{"compound": "strontium osmium oxide Sr11Os4O24", "space_group": "C2/c", "method": "r2SCAN shifted to the HSE06 gap", "refractive index in the long-wavelength limit": 2.43, "electronic part of the relative permittivity (εel)": 5.93, "refractive index n (λ = 589 nm)": 2.26, "zero-frequency electronic birefringence Δn(0)": 0.066, "birefringence (λ = 589 nm)": 0.277, "direct optical absorption onset E_onset at 1 μm⁻¹ [eV]": 1.35}